Within DFT (r2SCAN), LiAlH4 (space group Pbcn) is found to have a mean ΔE for complete H2 loss of 0.49 eV per molecule and a theoretical gravimetric H2 release capacity of 10.62 %.